DFT results

## Al4SbAs3 in Amm2
GFN1-xTB (tight binding) results
lowest optical phonon at the zone centre (negative if imaginary): -37.93 cm⁻¹